Simulation summary

compound & system & functional & remark & Ir 4f7/2 core-electron binding energy (CEBE) from EF on a scale anchored to one measured line [eV] & Ir 4f7/2 chemical shift referenced to the substrate's own Ir 4f7/2 line [eV] & initial-state term of ΔEB(Ir 4f7/2) relative to the substrate line [eV] & final-state contribution to the Ir 4f7/2 core-level shift relative to the substrate peak [eV] \\
\hline
adsorbate-free Ir(111) & surface Ir atom (bonded to 9 Ir, and to C of the adsorbate; 0.2 Å above the adsorbate-free surface's top heavy atom; one of 2 alike) beside reacted W(CO)6 (split into C4O4W (on Ir) and 2 × CO (on Ir)), coverage 0.98 × 10¹⁴ cm⁻² & r²SCAN ΔSCF on r²SCAN+rVV10 geometries & its lab check passed, but had no case like this; other products may be lower & 61.01 & 0.20 & -0.12 & 0.32 \\